{"formula": "bismuth indate", "sg": "R-3", "xc": "GGA-PBEsol", "a-axis length [Å]": 5.809, "ρ_calc [g/cm3]": 8.585, "average nearest-neighbor distance [Å]": 2.196}
{"formula": "Ga3InP3Sb", "sg": "Pmm2", "case": "-1.2% axial strain in the [100] direction", "xc": "GGA-PBE", "a-axis length [Å]": 4.013, "unit-cell parameter b [Å]": 8.253, "lattice constant c [Å]": 5.794, "ρ_calc [g/cm3]": 4.662, "average nearest-neighbor distance [Å]": 2.455, "distance from phosphorus to the closest atom in its first coordination shell [Å]": 2.392}
{"formula": "Sn2Sb2Te5", "sg": "R3m", "xc": "r²SCAN+rVV10", "a-axis length [Å]": 4.339, "lattice constant c [Å]": 54.84, "ρ_calc [g/cm3]": 6.234, "average nearest-neighbor distance [Å]": 3.014, "distance from tellurium to the closest atom in its first coordination shell [Å]": 2.965, "largest Te–ligand distance in the first coordination shell [Å]": 3.368}
{"formula": "NaKH2S2", "sg": "Pm", "case": "under biaxial strain of -1% in the (001) plane", "xc": "GGA-PBE", "remark": "doubtful", "a-axis length [Å]": 4.184}
{"formula": "CuCo2O4", "sg": "Fd-3m", "xc": "GGA-PBE", "a-axis length [Å]": 8.124, "ρ_calc [g/cm3]": 6.080, "average nearest-neighbor distance [Å]": 1.925, "distance from oxygen to the closest atom in its first coordination shell [Å]": 1.917, "largest O–ligand distance in the first coordination shell [Å]": 1.969, "experiment": "a = 8.055 Å (cubic)"}
{"formula": "NbRuO4", "sg": "Cmmm", "xc": "GGA-PBE", "a-axis length [Å]": 6.698, "unit-cell parameter b [Å]": 6.736, "lattice constant c [Å]": 3.047, "ρ_calc [g/cm3]": 6.233, "average nearest-neighbor distance [Å]": 2.014}
{"formula": "AlB5N4P2", "sg": "Cm", "xc": "GGA-PBEsol", "a-axis length [Å]": 13.77, "unit-cell parameter b [Å]": 2.801, "lattice constant c [Å]": 8.971, "ρ_calc [g/cm3]": 2.467, "average nearest-neighbor distance [Å]": 1.524, "cell angle beta (conventional cell) [deg]": 129.3}
{"formula": "wurtzite ZnSe", "sg": "P63mc", "case": "-1% biaxial strain in the (0001) plane", "xc": "GGA-PBE", "a-axis length [Å]": 4.010, "lattice constant c [Å]": 6.689, "ρ_calc [g/cm3]": 5.148, "average nearest-neighbor distance [Å]": 2.469, "distance from zinc to the closest atom in its first coordination shell [Å]": 2.469, "largest Zn–ligand distance in the first coordination shell [Å]": 2.486, "experiment": "unstrained ZnSe (wurtzite, P63mc): a = 4.01, c = 6.54 Å, density = 5.266 g/cm³"}
{"formula": "In2PN", "sg": "R3m", "case": "1 GPa", "xc": "GGA-PBE", "a-axis length [Å]": 3.860, "lattice constant c [Å]": 19.29, "ρ_calc [g/cm3]": 5.497, "average nearest-neighbor distance [Å]": 2.288, "average N-site bond length (4 nearest neighbors) [Å]": 2.277}
{"formula": "KRbAs2F12", "sg": "P-1", "xc": "GGA-PBEsol", "a-axis length [Å]": 5.000, "unit-cell parameter b [Å]": 5.003, "lattice constant c [Å]": 10.03, "ρ_calc [g/cm3]": 3.433, "average nearest-neighbor distance [Å]": 1.903, "distance from arsenic to the closest atom in its first coordination shell [Å]": 1.751}
{"formula": "ordered NiGe0.25Si0.75", "sg": "R3", "case": "under biaxial strain of -3.6% in the (0001) plane", "xc": "GGA-PBE", "a-axis length [Å]": 6.203, "lattice constant c [Å]": 8.403, "ρ_calc [g/cm3]": 6.969, "average nearest-neighbor distance [Å]": 2.349, "distance from germanium to the closest atom in its first coordination shell [Å]": 2.438, "largest Ge–ligand distance in the first coordination shell [Å]": 2.593}
{"formula": "HgZnNa2Br6", "sg": "P4/mmm", "case": "4.5 GPa", "xc": "GGA-PBEsol", "a-axis length [Å]": 5.140, "lattice constant c [Å]": 10.29, "ρ_calc [g/cm3]": 4.831, "average nearest-neighbor distance [Å]": 2.667, "average Na-site bond length (12 nearest neighbors) [Å]": 3.652}